| formula | method | mean linear thermal expansion at 300 K by PBEsol [10⁻⁶/K] | mean Grüneisen parameter at 300 K by PBEsol | experiment |
|---|---|---|---|---|
| Al | PBEsol, quasi-harmonic to first order | 20.4 | 2.06 | linear thermal expansion coefficient 25 10⁻⁶/K (fcc, 293 K), Grüneisen parameter 2.17 (fcc) |